Simulation summary

Q: What does r2SCAN meta-GGA give for the Y–H complex (Y$_{\mathrm{Al}}$–H$_{\mathrm{i}}$) in 2H-AlN (charge -1, Cs symmetry, atom: the defect's H, with 2 Al and 1 Y as neighbours)?
A: The single-atom (Einstein) wavenumber (stiffest axis, with all other atoms held) is 1758 cm-1, the single-atom (Einstein) wavenumber (middle axis, with all other atoms held) is 1509 cm-1 and the single-atom (Einstein) wavenumber (softest axis, with all other atoms held) is 1262 cm-1.